Calculated properties

the gas-phase ligand exchange BCl3 + SiH4 → BHCl2 + SiH3Cl; CCSD(T)//ωB97X-D3(BJ) (remark: not checked against measurements); ΔH‡(298 K) relative to separated reactants on the singlet surface 104.1 kJ mol⁻¹
bare Si(100) in the p(2×2) buckled-dimer reconstruction, O atom (in CHO2; bonded to C) of reacted HCOOH (split into CHO2 (on Si) and H (on Si)), coverage 0.85 per nm²; r²SCAN ΔSCF on r²SCAN+rVV10 geometries (remark: other products may be lower; less sure, as electrons probably drifted into a level that the hole pulls down); O 1s BE (vs. E$_{vac}$ of the adsorbate-free surface, one-point calibration to experiment) 536.89 eV
sinoite (disilicon dinitride oxide), interstitial H (H$_{\mathrm{i}}$), charge +1, C1 symmetry, atom: the defect's H, with 1 N as neighbours; r2SCAN; H···O distance to the nearest acceptor that the N–H bond points toward 2.41 Å; N···O distance to the nearest acceptor that the N–H bond points toward 2.69 Å; ∠N–H···O (nearest acceptor faced by N–H) 94 °
reaction CHCHC(C)O* + O* → CCHC(C)O* + OH* on the Ru(10-15) surface; rev-vdW-DF2 (remark: this method missed its lab check); activation energy relative to the separately adsorbed reactants 1.29 eV
perovskite-type SrTiO$_{3}$/CaTiO$_{3}$ superlattice with (111) interfaces, 1 and 1 cation planes in turn, stress-free, space group Pmn21, pseudocubic axes a ≤ b ≤ c, single domain at 0 K and fixed strain; PBEsol (remark: the same calculation in r2SCAN+rVV10 missed its lab check; the cell is polar, so this may be a frozen ferroelectric's response; omits the quantum motion that keeps real SrTiO3 non-polar); effective dielectric permittivity across the layers for a field swing of ±1 MV/cm 255; polarization induced by 1 MV/cm (normal to the layers, in the stiffer sense) 12.65 μC/cm²; energy density stored at 1 MV/cm (normal to the layers, in the stiffer sense) 4.54 J/cm³; polarization induced by 1 MV/cm (normal to the layers, in the softer sense) 32.40 μC/cm²; energy density stored at 1 MV/cm (normal to the layers, in the softer sense) 17.60 J/cm³
SiIOCH$_{3}$(ads) on NbSi$_{2}$(10-12) with Si termination; optB88-vdW//rev-vdW-DF2 (remark: the same calculation in rev-vdW-DF2 missed its lab check; the surface itself rearranges; some starts fell apart, so it may be short-lived); formation energy relative to CH$_{4}$(g), H$_{2}$O(g), SiH$_{4}$(g), HI(g) and H$_{2}$(g) -1.38 eV
the reaction CH2NH2* → CHNH2* + H* on Ni(111); harmonic transition-state theory on rev-vdW-DF2 (remark: this method missed its lab check on barriers); lg(k$_{fwd}$/s⁻¹) at 200 °C 8.0; lg(k$_{fwd}$/s⁻¹) at 300 °C 8.8; lg(k$_{fwd}$/s⁻¹) at 400 °C 9.4; log10 of the reverse rate constant in s⁻¹ at 300 °C, per site at unit coverages 7.9
amorphous InGaZnO4 (cooled at 270 K/ps), O atom (of a hydroxyl; neighbours Ga at 1.93 Å (which has 4 O), Ga at 2.05 Å (5 O), In at 2.57 Å (5 O); H at 0.982 Å; 0.98 Å from the defect) at interstitial H (charge +1; as a hydroxyl; nearest metals Ga at 2.3 Å, Ga at 2.5 Å, In at 3.2 Å, Ga at 3.4 Å and In at 3.5 Å), 1 eV broadening, energy scale calibrated to ZnO's measured peak; LAK with a full core hole on r²SCAN geometries (remark: not checked against measurements; a learned potential made the glass; includes a lasting rearrangement of the glass); cross-section at the top of the only O K-edge NEXAFS peak 2.26 Mb
Br + Tc system (two neutral atoms in free space), lowest electronic state found; scalar-relativistic r²SCAN; relative energy E$_{rel}$ of the second-lowest vs. the lowest electronic configuration found at 1 Å 0.72 eV; relative energy E$_{rel}$ of the second-lowest vs. the lowest electronic configuration found at 1.1 Å 0.16 eV; relative energy E$_{rel}$ of the second-lowest vs. the lowest electronic configuration found at 1.2 Å 0.28 eV; relative energy E$_{rel}$ of the second-lowest vs. the lowest electronic configuration found at 1.3 Å 0.48 eV; relative energy E$_{rel}$ of the second-lowest vs. the lowest electronic configuration found at 1.4 Å 0.05 eV; relative energy E$_{rel}$ of the second-lowest vs. the lowest electronic configuration found at 1.6 Å 0.20 eV
B-doped ZnO (P63mc, 6.25% of Zn sites substituted, 2.6×10²¹ cm⁻³), periodic array of neutral dopants, at the undoped r2SCAN lattice, no spin-orbit coupling; HSE06 on r²SCAN geometries (remark: not checked against measurements); E$_{F}$ − E$_{C}$ (rigid-band approximation, undoped host at the same electron concentration) 1.760 eV; rigid-band density of states at the Fermi level of the undoped host at the same electron concentration 3.1e+21 per eV per cm³
the reaction CHOH* → CH* + OH* on Al-terminated RuAl(100); rev-vdW-DF2 (remark: this method missed its lab check); forward barrier E$_{a}$,fwd, referenced to the adsorbed reactant 0.04 eV
F⁺ fragment ion production via e⁻ + CF$_{3}$CHFCHF$_{2}$ → CF$_{3}$CHFCHF + F⁺ + 2e⁻ in the gas phase, parent molecule: 1,1,1,2,3,3-hexafluoropropane; ωB97M-V//ωB97X-D3(BJ); thermodynamic threshold energy at 0 K 22.42 eV
wurtzite Al0.75Sc0.25N with Y on 16.7% of the cation sites, (0001) film at +3% biaxial strain, one quasi-random Al28Sc12Y8N48 cell; r²SCAN+rVV10; average AIM (Bader) charge of Al 2.48 e; average AIM (Bader) charge of Y 1.98 e; average AIM (Bader) charge of Sc 1.90 e; average AIM (Bader) charge of N -2.25 e
Ti_Hf in a stack of (010)-oriented m-HfO$_{2}$ between (001)-oriented TiN electrodes with an O excess of 7.5 nm⁻², 2.9 Å from the electrode's outer plane at interface 1, at a site bonded to 7 O, 9.4×10¹³ per cm²; LAK (remark: one site in one model; not checked against measurements); formation energy at the electrode's Fermi level (against hcp Ti and hcp Hf) 1.14 eV
In-Zn-O in the amorphous phase (In:Zn at. ratio 1:3), In atom (bonded to 5 O at 2.12 to 2.24 Å), defect-free, quenched sample 4; LAK on r²SCAN geometries (remark: such values missed their lab check, which had only other elements; a learned potential made the glass; the sign means little, as η is near 1); C_Q(¹¹⁵In) -156 MHz
PbSe (lead selenide) (Fm-3m), slip by 1/2[1-10] on (111); HSE06 on r²SCAN geometries (remark: not checked against measurements; the crystal is soft or unstable, so it depends on the cell's height); unstable stacking energy, atoms relaxed only perpendicular to the fault plane 460 mJ/m²